{"compound": "polycrystalline fluorite NiSi2 interconnect line with no liner", "system": "trench depth = 2 × width, 295 K, diffuse wall scattering, grains as long as the line is wide", "method": "r2SCAN + a Boltzmann-Landauer line model", "remark": "not checked against measurements; some of the line model's inputs missed their lab checks; the comparison may favor copper; the grain boundaries' resistance may not be converged", "ratio of its resistance to that of a Cu line with a 1 nm liner (10 nm wide trench)": 4.87, "ratio of its resistance to that of a Cu line with a 1 nm liner (20 nm wide trench)": 6.06, "ratio of its resistance to that of a Cu line with a 1 nm liner (50 nm wide trench)": 6.77}
{"compound": "a polycrystalline fcc Rh interconnect line with a 1 nm nonconducting liner", "system": "trench twice as deep as wide, 295 K, diffuse walls, grains as long as the conductor is wide", "method": "r2SCAN + a Boltzmann-Landauer line model", "remark": "not checked against measurements; some of the line model's inputs missed their lab checks; the comparison may favor copper; the functionals differ widely on the bulk resistivity", "ratio of its resistance to that of a Cu line with a 1 nm liner (10 nm wide trench)": 1.30, "ratio of its resistance to that of a Cu line with a 1 nm liner (20 nm wide trench)": 1.52, "ratio of its resistance to that of a Cu line with a 1 nm liner (50 nm wide trench)": 1.94}